Computed values

With r2SCAN+rVV10, we obtain for H in an interstitial position (H<sub>i</sub>) in alpha-Bi<sub>2</sub>Te<sub>3</sub> a d<sub>min</sub>(H–Te), q = +1 of 1.90 Å and a d<sub>min</sub>(H–Bi), q = -1 of 1.84 Å.